First-principles data

crystal & system & theory & remark & result \\
\hline
single gas-phase pair of neutral Ne and Sb atoms & lowest state found, head-on (180° c.m. scattering), c.m. energies & scalar-relativistic ωB97M-V & not checked against measurements & internuclear separation at closest approach for E = 1 eV 2.309 Å; internuclear separation at closest approach for E = 3 eV 1.904 Å; internuclear separation at closest approach for E = 10 eV 1.507 Å; internuclear separation at closest approach for E = 30 eV 1.240 Å; internuclear separation at closest approach for E = 100 eV 0.978 Å; internuclear separation at closest approach for E = 300 eV 0.733 Å \\
an isolated pair of neutral Mg and Co atoms & lowest electronic state found, head-on collision, by centre-of-mass energy & scalar-relativistic Hartree-Fock & not checked against measurements & internuclear separation at closest approach for E = 3 eV 2.042 Å; internuclear separation at closest approach for E = 10 eV 1.486 Å; internuclear separation at closest approach for E = 30 eV 1.156 Å; internuclear separation at closest approach for E = 100 eV 0.881 Å; internuclear separation at closest approach for E = 300 eV 0.646 Å; internuclear separation at closest approach for E = 1000 eV 0.4304 Å \\
an isolated pair of neutral S and Br atoms & lowest electronic state found, head-on collision, by centre-of-mass energy & scalar-relativistic PBE0 & not checked against measurements & internuclear separation at closest approach for E = 1 eV 1.683 Å; internuclear separation at closest approach for E = 3 eV 1.616 Å; internuclear separation at closest approach for E = 10 eV 1.470 Å; internuclear separation at closest approach for E = 30 eV 1.277 Å; internuclear separation at closest approach for E = 100 eV 1.013 Å; internuclear separation at closest approach for E = 300 eV 0.748 Å \\
single gas-phase pair of neutral Ti and Lu atoms & lowest state found, head-on (180° c.m. scattering), c.m. energies & scalar-relativistic CCSD(T) & not checked against measurements & internuclear separation at closest approach for E = 10 eV 1.560 Å; internuclear separation at closest approach for E = 30 eV 1.324 Å \\
single gas-phase pair of neutral Br and Pt atoms & lowest state found, head-on (180° c.m. scattering), c.m. energies & scalar-relativistic CCSD(T) & not checked against measurements & internuclear separation at closest approach for E = 300 eV 0.936 Å; internuclear separation at closest approach for E = 1000 eV 0.693 Å; internuclear separation at closest approach for E = 3000 eV 0.510 Å \\
single gas-phase pair of neutral H and Pt atoms & lowest state found, head-on (180° c.m. scattering), c.m. energies & scalar-relativistic CCSD(T) & not checked against measurements; lacks spin-orbit coupling, which matters here & internuclear separation at closest approach for E = 1 eV 1.077 Å; internuclear separation at closest approach for E = 3 eV 1.022 Å; internuclear separation at closest approach for E = 10 eV 0.902 Å; internuclear separation at closest approach for E = 30 eV 0.740 Å; internuclear separation at closest approach for E = 100 eV 0.543 Å \\
single gas-phase pair of neutral P and Ir atoms & lowest state found, head-on (180° c.m. scattering), c.m. energies & scalar-relativistic r2SCAN & not checked against measurements; lacks spin-orbit coupling, which matters here & internuclear separation at closest approach for E = 1 eV 1.585 Å; internuclear separation at closest approach for E = 3 eV 1.540 Å; internuclear separation at closest approach for E = 10 eV 1.431 Å; internuclear separation at closest approach for E = 30 eV 1.268 Å; internuclear separation at closest approach for E = 100 eV 1.038 Å; internuclear separation at closest approach for E = 300 eV 0.814 Å \\
single gas-phase pair of neutral Ag and Sn atoms & lowest state found, head-on (180° c.m. scattering), c.m. energies & scalar-relativistic Hartree-Fock & not checked against measurements & internuclear separation at closest approach for E = 1 eV 2.190 Å; internuclear separation at closest approach for E = 3 eV 2.012 Å; internuclear separation at closest approach for E = 10 eV 1.760 Å; internuclear separation at closest approach for E = 30 eV 1.510 Å; internuclear separation at closest approach for E = 100 eV 1.236 Å; internuclear separation at closest approach for E = 300 eV 0.977 Å \\
single gas-phase pair of neutral Zr and Ag atoms & lowest state found, head-on (180° c.m. scattering), c.m. energies & scalar-relativistic ωB97M-V & not checked against measurements & internuclear separation at closest approach for E = 1 eV 2.090 Å; internuclear separation at closest approach for E = 3 eV 1.940 Å; internuclear separation at closest approach for E = 10 eV 1.691 Å; internuclear separation at closest approach for E = 30 eV 1.434 Å; internuclear separation at closest approach for E = 100 eV 1.154 Å; internuclear separation at closest approach for E = 300 eV 0.919 Å \\
single gas-phase pair of neutral Kr and Pt atoms & lowest state found, head-on (180° c.m. scattering), c.m. energies & scalar-relativistic r2SCAN & not checked against measurements & internuclear separation at closest approach for E = 300 eV 0.944 Å; internuclear separation at closest approach for E = 1000 eV 0.701 Å; internuclear separation at closest approach for E = 3000 eV 0.514 Å \\
single gas-phase pair of neutral N and O atoms & lowest state found, head-on (180° c.m. scattering), c.m. energies & scalar-relativistic MP2 & not checked against measurements & internuclear separation at closest approach for E = 1 eV 0.879 Å; internuclear separation at closest approach for E = 3 eV 0.856 Å; internuclear separation at closest approach for E = 10 eV 0.797 Å; internuclear separation at closest approach for E = 30 eV 0.697 Å; internuclear separation at closest approach for E = 100 eV 0.551 Å; internuclear separation at closest approach for E = 300 eV 0.4018 Å \\
single gas-phase pair of neutral As and Nb atoms & lowest state found, head-on (180° c.m. scattering), c.m. energies & scalar-relativistic Hartree-Fock & not checked against measurements & internuclear separation at closest approach for E = 1 eV 2.038 Å; internuclear separation at closest approach for E = 3 eV 1.906 Å; internuclear separation at closest approach for E = 10 eV 1.667 Å; internuclear separation at closest approach for E = 30 eV 1.410 Å; internuclear separation at closest approach for E = 100 eV 1.123 Å; internuclear separation at closest approach for E = 300 eV 0.860 Å \\